Calculated properties

gaseous SePhCl⁻ (doublet, anion of: chloro(phenyl)selenium) was studied in ωB97X-D3(BJ), where its Hirshfeld charge of the selenium atom equals -0.15 e, its Hirshfeld charge on the phenyl ligand equals -0.31 e, its Hirshfeld charge of the chlorine atom equals -0.54 e, its Hirshfeld spin population on the Se atom equals 0.64, its Hirshfeld-partitioned spin population on the C6H5 group equals 0.06 and its Hirshfeld spin population on the Cl atom equals 0.30.